[rev-vdW-DF2] elementary step CCHCCHCHO* + O* → CCHCCHCO* + OH* on Ru(0001): C-H distance in the transition state (breaking bond) = 1.50 Å, H-O distance in the transition state (forming bond) = 1.28 Å, magnitude of the transition state's imaginary frequency (rigid slab) = 1480 cm-1, net Bader charge on the adsorbate in the transition state = -1.97 e, zero-point correction to the forward barrier = -0.17 eV
[rev-vdW-DF2] CH3CHC(O)CHCCC* → CH2CHC(O)CHCCC* + H* on Ir(211): C-H distance in the transition state (breaking bond) = 1.44 Å, magnitude of the transition state's imaginary frequency (rigid slab) = 740 cm-1, net Bader charge on the adsorbate in the transition state = -0.87 e, zero-point correction to the forward barrier = -0.13 eV
[rev-vdW-DF2] elementary step CH2CCHCCH* + O* → CHCCHCCH* + OH* on Mo(110): C-H distance in the transition state (breaking bond) = 1.52 Å, H-O distance in the transition state (forming bond) = 1.23 Å, magnitude of the transition state's imaginary frequency (rigid slab) = 1447 cm-1, net Bader charge on the adsorbate in the transition state = -3.08 e, zero-point correction to the forward barrier = -0.15 eV